{"compound": "Pd2SnO6", "space_group": "C2/m", "method": "hybrid DFT (HSE06)", "electronic permittivity": 6.57, "refractive index": 2.56, "birefringence": 1.134, "reflectance below the gap": 0.192, "electronic polarisability [Å³ per formula unit]": 16.4}
{"compound": "PbAs2O6", "space_group": "P-31m", "method": "DFT (r2SCAN)", "static permittivity": 18.5}
{"compound": "Gd2WO6", "space_group": "P2_12_12_1", "method": "r2SCAN and HSE06", "static permittivity": 19.0}
{"compound": "BiInTeO6", "space_group": "P-31c", "system": "at T = 600 K", "method": "DFT (r2SCAN)", "lattice thermal conductivity within one 100 nm grain (a) [W/(m K)]": 2.0, "lattice thermal conductivity within one 100 nm grain (b) [W/(m K)]": 2.0, "lattice thermal conductivity within one 100 nm grain (c) [W/(m K)]": 1.8}
{"compound": "wurtzite zinc(II) oxide", "system": "at T = 300 K", "method": "DFT (r2SCAN)", "median free path (heat carriers) [nm]": 120, "median speed (heat carriers) [km/s]": 2.7, "median lifetime (heat carriers) [ps]": 43}
{"compound": "copper zinc tin sulfide (Cu2ZnSnS4)", "space_group": "Pmn2_1", "method": "DFT (r2SCAN)", "rms displacement along one axis at 0 K (Cu) [Å]": 0.053, "rms displacement along one axis at 0 K (Zn) [Å]": 0.048, "rms displacement along one axis at 0 K (Sn) [Å]": 0.038, "rms displacement along one axis at 0 K (S) [Å]": 0.050}
{"compound": "MgZnSe2", "space_group": "I-42d", "system": "electrons as charge carriers", "method": "r2SCAN + spin-orbit coupling", "highest power factor over relaxation time (300 K) [×10¹⁰ W/(m K² s)]": 1.7, "highest power factor over relaxation time (600 K) [×10¹⁰ W/(m K² s)]": 4.7, "highest power factor over relaxation time (900 K) [×10¹⁰ W/(m K² s)]": 8.4}
{"compound": "Ca2LaAgSe4", "space_group": "P2/m", "system": "p-type carriers", "method": "r2SCAN + spin-orbit coupling", "remark": "The undoped crystal's own electrons and holes change the coefficient by 10 μV/K or more up to 10¹⁸ per cm³ at 900 K, and the second set's often at heavier doping and lower temperature too. Those values hang on the gap, and on giving electrons and holes the same relaxation time. r2SCAN usually makes a gap too narrow. HSE06 gives these bands a gap of 1.75 eV", "Seebeck coefficient at 300 K (doping 1e+18 per cm³) [μV/K]": 601, "Seebeck coefficient at 300 K (doping 1e+19 per cm³) [μV/K]": 404, "Seebeck coefficient at 300 K (doping 1e+20 per cm³) [μV/K]": 221, "Seebeck coefficient at 300 K (doping 1e+21 per cm³) [μV/K]": 108}
{"compound": "AgScV2O7", "space_group": "C2", "system": "holes", "method": "r2SCAN + spin-orbit coupling", "Seebeck coefficient at 900 K (doping 1e+18 per cm³) [μV/K]": 766, "Seebeck coefficient at 900 K (doping 1e+19 per cm³) [μV/K]": 567, "Seebeck coefficient at 900 K (doping 1e+20 per cm³) [μV/K]": 369, "Seebeck coefficient at 900 K (doping 1e+21 per cm³) [μV/K]": 170}
{"compound": "LaCrSeO6", "space_group": "P-31c", "system": "at 300 K", "method": "r2SCAN+U", "lattice thermal conductivity (a) [W/(m K)]": 7.9, "lattice thermal conductivity (b) [W/(m K)]": 7.9, "lattice thermal conductivity (c) [W/(m K)]": 5.4}
{"compound": "chalcopyrite cadmium germanium phosphide", "system": "p-type carriers", "method": "PBEsol on HSE06 bands + spin-orbit coupling", "drift mobility at 300 K [cm²/(V s)]": 550, "weighted mobility at 300 K [cm²/(V s)]": 110, "diffusion coefficient at 300 K [cm²/s]": 14, "momentum relaxation time at 300 K [fs]": 120, "acoustic branches share of resistance to nearest 5 percent": 10, "conductivity mass at 300 K [m_e]": 0.37}
{"compound": "W3MoSe4S4", "space_group": "P-6m2", "method": "r2SCAN + spin-orbit coupling", "remark": "The undoped crystal's own electrons and holes change the coefficient by 10 μV/K or more up to 10¹⁹ per cm³ at 900 K, and the second set's often at heavier doping and lower temperature too. Those values hang on the gap, and on giving electrons and holes the same relaxation time. r2SCAN usually makes a gap too narrow. HSE06 gives these bands a gap of 0.96 eV", "undoped conductivity over relaxation time (600 K) [×10¹⁸ per Ω m s]": 0.0053, "undoped conductivity over relaxation time (900 K) [×10¹⁸ per Ω m s]": 0.093}